Simulation summary

formula & case & theory & remark & smaller of the two oxygen normal-mode frequencies transverse to the reaction path with the host immobilized [cm^-1] & O local vibrational mode (LVM) frequency, higher of two normal to the migration path, host frozen [cm^-1] \\
\hline
the transition state for diffusion of O into the Mo/Si-terminated tetragonal MoSi2(110) surface & the most weakly bound atom of an adsorbed layer of 9.3 O atoms/nm² (5 per cell), with the others left on the surface, between its most stable site up to 2.15 Å deep and that 2.15 to 4.3 Å deep & rev-vdW-DF2 & the saddle leads to a state with a displaced host atom & 445 & 688 \\